{"compound": "trigonal AuB₂C₂Li", "space_group": "P-3m1", "method": "PBE", "volume [Å³/atom]": 12.5}